| compound | space group | case | theory | remark | result |
|---|---|---|---|---|---|
| tantalum disilicide | P6222, No. 180 | interstitial P atom (P_i), lowest-energy site, P coordinated by 4 Si and 4 Ta | r2SCAN meta-GGA | rough, from a coarse k-mesh | V_rel 15.9 Å^3 |
| an extra Au atom in organosilicate glass (SiCOH) with one methyl group to each Si | - | mean over cells' lowest sites | DD-PBE0 on r2SCAN geometries | not checked against measurements; the glass is a bond-switching model; this method may prefer other sites | (+2/+1) charge transition level above the VBM 1.61 eV; (+1/0) charge transition level above the VBM 4.89 eV |
| A-lanthanum oxide | - | Si replacing La neighboring Sr replacing La (SiLa–SrLa), charge +1, spin 1/2, about C1 symmetry, nucleus: La with 7 O at 2.35 to 2.70 Å, 2.7 Å from the atom with the most spin | r2SCAN on HSE06 geometries | a lower, rearranged state exists | Voronoi spin population of the atom -0.005 electrons |
| amorphous In-Zn-O with In:Zn = 1:3 | - | O atom (bonded to 2 In and 2 Zn at 1.97 to 2.34 Å), quenched sample no. 5, free of defects | r2SCAN meta-GGA | such values missed their lab check; a learned potential made the glass | C_Q (e²qQ/h) of ¹⁷O -1.99 MHz; asymmetry parameter η of the electric field gradient tensor 0.56 |
| anatase TiO2 (I41/amd) containing 1.8×10²¹ cm⁻³ substitutional Cl on O sites (3.12% site fraction) | - | dopants neutral and periodically arranged, cell fixed at undoped r2SCAN, Wyckoff site symmetry m, no SOC | HSE06 on r2SCAN geometries | this method missed its lab check | rigid-band conductivity effective mass of the pure host at the same free-electron density 1.01 m_e; bare plasma energy for the same number of electrons in the rigid bands of the undoped host 1.58 eV |
| adsorbate-free Cu (111) facet | - | N atom (bonded to O and Co, and to 2 Cu of the surface) of intact adsorbed Co(CO)3(NO), adsorption density 1.14 nm⁻² | r2SCAN on r2SCAN+rVV10 geometries | - | N Bader charge (ground state) -0.30 e; net Bader charge of the core-ionized nitrogen atom, core-hole charge included -0.60 e; core-hole-induced increase in the adsorbate's Bader electron count (overestimates CT) 1.10 |
| hydrogen interstitial defect in amorphous In-W-Zn oxide of metal composition In:W:Zn = 3:1:2 | - | 155-atom model no. 1 | DD-PBE0 + transition-state theory with r2SCAN prefactors | a learned potential made the glass; the activation energy is too high, to judge by measurements on In-Ga-Zn oxides | common logarithm of the defect's effective diffusion coefficient in cm² s⁻¹, 100 °C, EF = EC, trapping at charge -1 included -23.6; common logarithm of the defect's effective diffusion coefficient in cm² s⁻¹, 200 °C, EF = EC, trapping at charge -1 included -18.7; common logarithm of the defect's effective diffusion coefficient in cm² s⁻¹, 300 °C, EF = EC, trapping at charge -1 included -15.6; common logarithm of the defect's effective diffusion coefficient in cm² s⁻¹, 400 °C, EF = EC, trapping at charge -1 included -13.4 |
| freestanding graphene | - | one impact of a neutral 25 eV Xe atom, 0 K slab, normal-incidence trajectory whose line lies 1.10 Å and 1.11 Å from two C atoms at the top | r2SCAN molecular dynamics | not checked against measurements; one trajectory, not a mean | no. of slab bonds still broken at the end 0.00 |
| a-InGaZnO (In:Ga:Zn = 2:3:1) | - | O atom (bonded to 3 Ga; to 1 In and 3 Ga without the defect; 3.11 Å from the defect) at an O vacancy holding one H (charge -1; as H on metal; the missing O was bonded to 2 In, 1 Ga and 1 Zn; nearest metals In at 1.7 Å, Zn at 2.2 Å, Ga at 2.3 Å, In at 3.1 Å and Ga at 3.4 Å) | r2SCAN meta-GGA | such values missed their lab check; a learned potential made the glass; it may ionize in a larger cell; metals trap two of the electrons, and in HSE06 such forms are almost never as stable as charge +1 | C_Q (e²qQ/h) of ¹⁷O 4.21 MHz; asymmetry parameter η of the electric field gradient tensor 0.37 |
| a-InGaZnO (In:Ga:Zn = 2:1:3) | - | H atom (neighbours Ga at 1.55 Å (which has 3 O), Zn at 1.97 Å (4 O); nearest O at 2.46 and 2.68 Å) at an O vacancy with one H 2.2 Å away (charge -1; as H on metal; the missing O was bonded to 1 Ga and 2 Zn; the metals nearest to the vacant site are In at 1.6 Å, In at 1.8 Å, Ga at 2.5 Å, Zn at 2.6 Å and Zn at 3.2 Å) | HSE06 on r2SCAN geometries | such values missed their lab check, which had only other elements; a learned potential made the glass; the structure isn't a minimum in HSE06; metals trap two of the electrons, and in HSE06 such forms are almost never as stable as charge +1; includes a lasting rearrangement of the glass | ²H quadrupole coupling C_Q (eQV_zz/h) 0.091 MHz; asymmetry parameter η of the electric field gradient tensor 0.11 |
| anatase titanium dioxide | I41/amd, No. 141 | N replacing O (NO), spin state with total moment 1 μB for defect charge +2 and 0 μB for defect charge +1, metastable form of the defect at charge +2 | r2SCAN meta-GGA | one charge is never the lowest (negative U); such values missed their lab check | E_rel (q = +2, from the q = +1 geometry) 1.17 eV; Huang–Rhys factor S for relaxation in charge state +2 from the geometry of charge state +1 29; effective phonon energy at charge +2, +2/+1 configuration coordinate 35 meV; E_rel (q = +1, from the q = +2 geometry) 1.07 eV; Huang–Rhys factor S for relaxation in charge state +1 from the geometry of charge state +2 27; effective phonon energy at charge +1, +2/+1 configuration coordinate 34 meV |
| H–I bond scission in adsorbed HI to give adatoms on fluorine-precovered Ru(0001) (11.8 F atoms/nm²) | - | 1.02 nm² surface supercell | rev-vdW-DF2 | not checked against measurements | reaction energy for separately adsorbed reactants and products -0.91 eV |
| [Co(SO4)(OH)(H2O)4](aq) | - | octahedral, singlet, ligand bound by 1 sulfuryl O; ligand, in any protonation state: sulfate | B3LYP-D4/C-PCM with 12 explicit outer waters | - | mean Co–O(sulfuryl) bond length 1.922 angstrom; average Co–O distance to the hydroxo ligands 1.866 angstrom; average Co–Ow bond distance 1.944 angstrom; number of solute–H···OH₂ hydrogen bonds to the outer waters 6; number of hydrogen bonds donated to the solute by outer-shell water molecules 7 |
| amorphous InGaZnO4 (cooled at 3 K/ps) | - | O atom (bonded to 2 In and 1 Zn; 1.54 Å from the defect) at interstitial H (charge -1; as a hydroxyl; nearest metals Ga at 2.3 Å, Zn at 2.4 Å, Zn at 2.5 Å, Zn at 2.6 Å and In at 2.6 Å) | r2SCAN meta-GGA | such values missed their lab check; a learned potential made the glass; it may ionize in a larger cell; metals trap two of the electrons, and in HSE06 such forms are almost never as stable as charge +1 | C_Q (e²qQ/h) of ¹⁷O 3.55 MHz; asymmetry parameter η of the electric field gradient tensor 0.85 |
| a-InGaZnO (In:Ga:Zn = 5:1:6) | - | Zn atom (neighbours O at 1.90, 1.97, 1.99 and 2.09 Å; nearest metal Ga at 2.93 Å; 3.14 Å from the defect) at interstitial H (charge +1; as a hydroxyl; nearest metals Zn at 2.4 Å, Ga at 2.6 Å, Zn at 2.6 Å, Zn at 2.7 Å and In at 2.8 Å) | HSE06 ΔSCF on r2SCAN geometries | not checked against measurements; a learned potential made the glass; without the cell's charged background, about 0.2 eV higher per unit of positive charge | Zn 2p BE shift vs. mean Zn BE of the defect-free film 0.46 eV |
| amorphous SiO2 surface model (OH coverage = 4.1 nm⁻²) | - | band of the skeletal bend at N bonded to two C and Hf (mixed with the skeletal bend at Hf bonded to N and three O; one mode per cell) at the reacting site after the step (O)2Hf(NEtMe)2* + H2O → (O)2Hf(NEtMe)(OH)* + HNEtMe (earlier: Hf(NEtMe)4 binds at O-H and loses NEtMe as HNEtMe, then the grafted group loses NEtMe as HNEtMe to another O-H), 1.5 nm² supercell | GGA-PBEsol | such values missed their lab check in r2SCAN+rVV10; one small patch, and a learned potential made the glass; the product may have lower forms | wave number (harmonic) 421 cm^-1 |